{"compound": "reaction Mo((CH3)3CN)* → Mo(CH3C(CH2)(CH3)N)* + H* on Mo/Si-terminated tetragonal MoSi2(110)", "method": "optB88-vdW//rev-vdW-DF2", "remark": "this method puts whole depositions too far uphill", "energy of reaction with all species adsorbed separately [eV]": 0.23}
{"compound": "bare a-Al2O3", "system": "surface Al atom (bonded to 3 O, and to Cl of the adsorbate; 0.2 Å below the adsorbate-free surface's top heavy atom) beside reacted HfCl4 (split into Cl3Hf (on Al and O) and Cl (on Al)), coverage 0.90 per nm²", "method": "HSE06 ΔSCF on r2SCAN+rVV10 geometries", "remark": "its lab check passed, but had no case like this; one small patch, and a learned potential made the glass; other products may be lower", "aluminum 2p3/2 core-electron binding energy shift (ΔCEBE) from the same level in the substrate [eV]": 0.58}
{"compound": "gaseous SiMe2F", "system": "name: fluorodimethylsilicon", "method": "binary-encounter-Bethe (BEB) theory on Hartree-Fock orbitals with an ωB97M-V threshold", "remark": "not checked against measurements", "total electron ionization (EI) cross-section maximum [Å²]": 9.60, "electron impact energy at maximum σ_ion [eV]": 76}
{"compound": "clean Si(001)-(2×1) with a subsurface Ge atom under the reaction site", "system": "reaction SiH2Cl2(g) → SiHCl2* + H* (dissociative adsorption) at the two atoms of one dimer (bare Si and bare Si), 2.36 nm² cell", "method": "transition-state theory on rev-vdW-DF2//r2SCAN+rVV10", "remark": "r2SCAN+rVV10 missed its lab check on barriers", "log10 of the rate constant in s⁻¹ from the adsorbed state at 800 °C": 10.5, "log10 of the rate constant in s⁻¹ from the adsorbed state at 1000 °C": 10.7}
{"compound": "gaseous VF4", "system": "name: vanadium tetrafluoride", "method": "ωB97X-D3(BJ)", "remark": "a structure keeps a stray imaginary mode", "ZPE correction [eV]": 0.244, "highest harmonic vibrational frequency [cm-1]": 824}
{"compound": "Rh–Cd pair (neutral atoms, isolated)", "system": "lowest electronic state found, positive if the Cd end is positive", "method": "scalar-relativistic r2SCAN", "dipole moment function μ(R) at R = 2.4 Å [D]": -0.27}
{"compound": "Al", "space_group": "Fm-3m", "system": "under a constant hydrostatic tension of 2 GPa, in tension along [111], other stresses relaxed, stress and strain counted from the hydrostatic state", "method": "DFT-r2SCAN", "remark": "past the first instability in r2SCAN", "H(ε = 17.5%) − H(ε = 0) in tension [meV/atom]": 109.2, "H(ε = 20%) − H(ε = 0) in tension [meV/atom]": 133.9, "H(ε = 22.5%) − H(ε = 0) in tension [meV/atom]": 158.8, "H(ε = 25%) − H(ε = 0) in tension [meV/atom]": 183.5, "H(ε = 27.5%) − H(ε = 0) in tension [meV/atom]": 207.8}
{"compound": "bare Mo(110)", "system": "reaction MoO2Cl2 → MoOCl2* + O* at a full inhibitor layer of HCOOH (bound by HCOOH → CHO2* + ½ H2; 7.2 per nm²), 1.54 nm² cell", "method": "rev-vdW-DF2//r2SCAN+rVV10", "remark": "not checked against measurements; from a constrained structure, not a true saddle", "transition-state level, with the zero of energy at the separated reactants [eV]": -0.04, "shift of the transition-state energy by the inhibitor, inhibited less uninhibited surface, each at its best site [eV]": 4.60}
{"compound": "amorphous SiO2 film surface with an areal OH density of 4.1/nm²", "system": "reaction O-H* + Hf(NO3)4 → O-Hf(NO3)3* + HNO3 at a full inhibitor layer of (dimethylamino)trimethylsilane (bound by SiMe3(NMe2) + H* → SiC3H9* + C2H7N; 2.8 per nm²), 1.45 nm² cell, gas at 10 Pa", "method": "transition-state theory on HSE06-D3(BJ)//r2SCAN+rVV10", "remark": "not checked against measurements; one patch of a glass that a learned potential made; the slab has a lower form; with estimated vibrations", "base-10 logarithm of the per-site net rate in s⁻¹ at 150 °C, assuming no competing reactions": -24.6, "base-10 logarithm of the per-site net rate in s⁻¹ at 250 °C, assuming no competing reactions": -20.4, "base-10 logarithm of the per-site net rate in s⁻¹ at 350 °C, assuming no competing reactions": -17.5}
{"compound": "gas-phase reaction Zn(acac)2(C2H4) → Zn(acac)2 + C2H4", "system": "acac: acetylacetonato", "method": "PBE0-D3(BJ)", "remark": "not checked against measurements; a ligand is only loosely held", "bond dissociation enthalpy (BDE) at 298 K [kJ/mol]": 11.6, "ΔS(298 K, 1 bar) for the reaction [J/(mol K)]": 114}
{"compound": "wurtzite AlN", "space_group": "P6_3mc, #186", "system": "W hopping between interstitial positions, path: the lowest for long-range travel within one plane, charge +2", "method": "DFT-r2SCAN", "remark": "the supercell may bias an open shell's anisotropy; not checked against measurements", "∂Em/∂ε_biax in the (001) plane, tensile strain positive [meV/%]": -98, "lowest (signed) strain coefficient of the migration energy among orientations, under uniaxial tension along [100] [meV/%]": -98, "highest change in migration barrier per unit tensile strain over all orientations, uniaxial stress along [100] [meV/%]": 61}
{"compound": "Ir", "space_group": "Fm-3m, #225", "system": "substitutional Os on the Ir site at the (111) intrinsic stacking fault", "method": "DFT-r2SCAN", "osmium Bader net charge at the nearest site to the fault plane [e]": 0.33, "shortest interatomic distance from Os at the site adjacent to the fault plane (closest site) [Å]": 2.697, "QTAIM charge of Os at a site remote from the fault [e]": 0.34, "Os nearest-neighbour distance far from the fault plane [Å]": 2.704, "relaxation volume at a bulk-like site far from the fault plane [Å³]": -0.2}
{"compound": "amorphous indium gallium zinc oxide with an atomic ratio of In:Ga:Zn = 1:2:1", "system": "O atom (bonded to 2 In, 1 Ga and 1 Zn at 1.91 to 2.29 Å), defect-free, quenched sample 3", "method": "r2SCAN with semicore states", "remark": "such values missed their lab check; a learned potential made the glass", "¹⁷O quadrupole coupling constant (C_Q) [MHz]": -3.96}
{"compound": "Ge dangling bond (backed by two Ge and one Si) with added H near the interface of SiO2 on relaxed Si0.25Ge0.75(001)", "system": "0.5 Å into the Si0.25Ge0.75 from interface 2", "method": "DFT-r2SCAN", "remark": "one site in one model; a lower structure may be missing; the same calculation in HSE06 missed its lab check", "binding energy of H relative to a free H atom (positive if bound), charge state 0 before and after binding [eV]": 3.30, "binding energy (BE) relative to gas-phase atomic H (EF − E_VBM = 0 in Si0.25Ge0.75, positive means bound) [eV]": 3.10, "H removal energy referenced to the free atom at EF = (Ec + Ev)/2 of Si0.25Ge0.75 (positive if bound) [eV]": 2.86, "energy gain on capture of a neutral H atom from vacuum (Fermi level at the Si0.25Ge0.75 conduction-band minimum, positive if exothermic) [eV]": 2.62}
{"compound": "O3 adsorbed on a bare TiSi2 (C54) (001) slab", "system": "coverage 0.64 per nm², reacted: split into 3 × O (on Si and Ti), 2 O-O bonds opened", "method": "r2SCAN+rVV10", "remark": "not checked against measurements; may include a relaxation of the slab itself; the thin slab distorts; the surface is metastable, as it has a lower form", "adsorption energy of the reacted state relative to the gas-phase molecule (negative if exothermic) [eV]": -14.66}
{"compound": "bare Pnma-NiSi(010) (shortest cell edge along b)", "system": "Cl atom (bonded to Si of the surface) of reacted SiCl4 (split into Cl3Si (on Ni and Si) and Cl (on Si)), coverage 0.89 per nm²", "method": "r2SCAN+rVV10", "remark": "the thin slab distorts; the surface is metastable, as it has a lower form; other products may be lower", "distance from adsorbate Cl to the bonded surface Si atom [Å]": 2.09, "height z (z = 0 at the top heavy atom of the adsorbate-free surface) [Å]": 2.0}